Calculations on Mg3PdAl3Ge2 (P-62m) with TPSS yield a DOS within ~0.4 eV of E_F of 0.237 states/eV per atom.
Calculations on LaY5P6 (C2/m) with DFT-PBEsol yield a DOS within ~0.4 eV of E_F of 0.140 states/eV per atom.
With MS-PBEl, we obtain for I_Se (3-fold site) in CuBSe2 (C2/m) (1 in 16) a DOS within ~0.4 eV of E_F of 0.244 states/eV per atom.
Calculations on MgLa2Sn8 (P4/mmm) with LAK yield a DOS within ~0.4 eV of E_F of 0.497 states/eV per atom.